| Crystal | Symmetry | Theory | Result |
|---|---|---|---|
| La2AuGe | P2_1/m, No. 11 | r2SCAN | nearest neighbours (Au–Ge) 2.97 Å; nearest neighbours (La–Au) 3.15 Å |
| DyErSe2Br2 | Pmm2, No. 25 | r2SCAN+rVV10 | nearest neighbours (Er–Br) 2.78 Å; nearest neighbours (Dy–Br) 2.80 Å; nearest neighbours (Dy–Se) 2.81 Å; nearest neighbours (Er–Se) 2.81 Å |
| K2CdO2 | Pbcn, No. 60 | r2SCAN | nearest neighbours (Cd–O) 2.19 Å; nearest neighbours (K–O) 2.65 Å |
| Ta3Mo2Pd | P4/mmm, No. 123 | r2SCAN | nearest neighbours (Ta–Mo) 2.72 Å; nearest neighbours (Ta–Pd) 2.83 Å |
| Ho5Ir3 | P4/ncc, No. 130 | r2SCAN | nearest neighbours (Ho–Ir) 2.82 Å |
| CsNaZrTe3 | Cmcm | r2SCAN+rVV10 | nearest neighbours (Zr–Te) 2.67 Å; nearest neighbours (Na–Te) 2.97 Å; nearest neighbours (Cs–Te) 3.95 Å |
| TlYMgBr6 | P-31c, No. 163 | r2SCAN+rVV10 | nearest neighbours (Mg–Br) 2.68 Å; nearest neighbours (Y–Br) 2.79 Å; nearest neighbours (Tl–Br) 3.26 Å |
| C20H24Cl2N8Ru | I4 | r2SCAN+rVV10 | nearest neighbours (C–H) 1.08 Å; nearest neighbours (C–N) 1.32 Å; nearest neighbours (Ru–N) 2.05 Å; nearest neighbours (Ru–Cl) 2.37 Å |
| Cs2YbCuCl6 | Fm-3m, No. 225 | r2SCAN+rVV10 | nearest neighbours (Cu–Cl) 2.50 Å; nearest neighbours (Yb–Cl) 2.63 Å; nearest neighbours (Cs–Cl) 3.63 Å |
| YZrRu2 | Fm-3m, No. 225 | r2SCAN | nearest neighbours (Y–Ru) 2.88 Å; nearest neighbours (Zr–Ru) 2.88 Å |
| KTaSBr4 | C2, No. 5 | r2SCAN+rVV10 | nearest neighbours (Ta–S) 2.17 Å; nearest neighbours (Ta–Br) 2.53 Å; nearest neighbours (K–Br) 3.47 Å |
| Hf3Zr4Co2 | C2/m, No. 12 | r2SCAN | nearest neighbours (Zr–Co) 2.51 Å; nearest neighbours (Hf–Co) 2.53 Å; nearest neighbours (Hf–Zr) 3.18 Å |
| C4H10ClF2N | P2_1/c, No. 14 | r2SCAN+rVV10 | nearest neighbours (H–N) 1.04 Å; nearest neighbours (C–H) 1.09 Å; nearest neighbours (C–F) 1.41 Å; nearest neighbours (H–Cl) 2.03 Å |
| CoPt6Zn5 | Immm | r2SCAN | nearest neighbours (Pt–Zn) 2.63 Å; nearest neighbours (Co–Pt) 2.66 Å |
| C12H8Cl2N2O5 | Cc, No. 9 | r2SCAN+rVV10 | nearest neighbours (H–O) 0.99 Å; nearest neighbours (H–N) 1.01 Å; nearest neighbours (C–H) 1.08 Å; nearest neighbours (C–O) 1.23 Å; nearest neighbours (C–C) 1.36 Å; nearest neighbours (C–Cl) 1.72 Å |
| Ir5Pt | P4/mmm, No. 123 | r2SCAN | nearest neighbours (Ir–Ir) 2.68 Å; nearest neighbours (Pt–Pt) 2.73 Å |
| LaPdAl3 | I-4m2, No. 119 | r2SCAN | nearest neighbours (Al–Al) 2.58 Å; nearest neighbours (Pd–Al) 2.58 Å; nearest neighbours (La–Al) 3.32 Å |
| Y3O | R-3c, No. 167 | r2SCAN | nearest neighbours (Y–O) 2.46 Å |
| BaSrRu2Ge2 | P4mm | r2SCAN | nearest neighbours (Ru–Ge) 2.48 Å; nearest neighbours (Sr–Ru) 3.14 Å; nearest neighbours (Ba–Ru) 3.30 Å |
| C5H12GaN | P2_1/c, No. 14 | r2SCAN+rVV10 | nearest neighbours (H–C) 1.09 Å; nearest neighbours (N–C) 1.48 Å; nearest neighbours (H–Ga) 1.55 Å |
| Sr2Pb2CuFeO6 | Pnc2, No. 30 | r2SCAN+U | nearest neighbours (Cu–O) 1.84 Å; nearest neighbours (Fe–O) 1.95 Å; nearest neighbours (Pb–O) 2.16 Å; nearest neighbours (Sr–O) 2.60 Å |
| Y8CAs3Se3 | R-3m, No. 166 | r2SCAN+rVV10 | nearest neighbours (Y–C) 2.57 Å; nearest neighbours (Y–As) 2.81 Å; nearest neighbours (Y–Se) 2.89 Å |
| SrRh2InGe | P4/nmm, No. 129 | r2SCAN | nearest neighbours (Rh–Ge) 2.47 Å; nearest neighbours (Rh–In) 2.74 Å; nearest neighbours (Sr–Rh) 3.26 Å |
| Rb2LaPaTe4 | P2/m, No. 10 | r2SCAN+rVV10 | nearest neighbours (Pa–Te) 3.17 Å; nearest neighbours (La–Te) 3.23 Å; nearest neighbours (Rb–Te) 3.60 Å |